transition-state theory on optB88-vdW//r2SCAN+rVV10 gives pivalic acid adsorbed on amorphous Al2O3 with 7.2 OH per nm² (1.11 nm² cell, gas at 10 Pa) (remark: not checked against measurements; includes a surface proton's move; one patch of a glass that a learned potential made; the slab has a lower form) a log10 of the equilibrium fractional coverage by the intact molecule, ignoring reactions (250 °C) of -0.2.

transition-state theory on rev-vdW-DF2//r2SCAN+rVV10 predicts that Mo(CO)6 adsorbed on a full inhibitor layer of trimethoxy(phenyl)silane (bound by SiPh(OMe)3 + H* → SiC8H11O2* + CH4O; 2.1 per nm²) on non-crystalline SiO2 with 4.1 surface OH groups per square nanometer (lateral cell area 1.45 nm², under 10 Pa of gas) (remark: not checked against measurements; one patch of a glass that a learned potential made; the slab has a lower form; with estimated vibrations) has a log10 of the equilibrium fractional coverage by the intact molecule, ignoring reactions (250 °C) of -8.3.

transition-state theory on r2SCAN+rVV10 predicts that RuO4 adsorbed on a full inhibitor layer of HCOOH (bound by HCOOH → CHO2* + ½ H2; 7.6 per nm²) on Ru(0001) (clean surface) (lateral cell area 1.57 nm², under 10 Pa of gas) (remark: not checked against measurements; with estimated vibrations) has a log10 of the equilibrium fractional coverage by the intact molecule, ignoring reactions (250 °C) of 0.0.

transition-state theory on optB88-vdW//r2SCAN+rVV10 gives MoCl5 adsorbed on a full inhibitor layer of dichlorodimethylsilane (bound by SiMe2Cl2 + H* → SiC2H6Cl* + HCl; 2.6 per nm²) on amorphous Si3N4 with 4.3 NH2 and 4.3 NH per 100 Å² of surface (lateral cell area 1.16 nm², under 10 Pa of gas) (remark: not checked against measurements; its electronic state is in doubt; one patch of a glass that a learned potential made; the slab has a lower form; with estimated vibrations) a log10 of the equilibrium fractional coverage by the intact molecule, ignoring reactions (400 °C) of -7.7.

transition-state theory on optB88-vdW//r2SCAN+rVV10 gives tetrakis(dimethylamido)hafnium adsorbed on a full inhibitor layer of isopropanol (bound by iPrOH → C3H7O* + ½ H2; 4.0 per nm²), less one molecule per cell, on W(110) (clean surface) (lateral cell area 1.48 nm², under 10 Pa of gas) (remark: not checked against measurements; with estimated vibrations) a log10 of the equilibrium fractional coverage by the intact molecule, ignoring reactions (250 °C) of -7.7.